According to PET-OMAD-S (machine-learned potential), GaAl4P4As (R3m) (remark: without LO-TO splitting) has a top zone-centre optical mode of 451 1/cm.

According to PET-MAD-S 1.6 (machine-learned potential), SnGe4C7 (P3m1) (remark: without LO-TO splitting) has a top zone-centre optical mode of 1070 1/cm.

According to PBEsol, RuAu4Cu3 intermetallic (Pmmm) (remark: without LO-TO splitting) has a top zone-centre optical mode of 218 1/cm.

At the PET-OMat-S (machine-learned potential) level, K2NiH4 (I4/mmm) (remark: without LO-TO splitting) shows a top zone-centre optical mode of 1773 1/cm.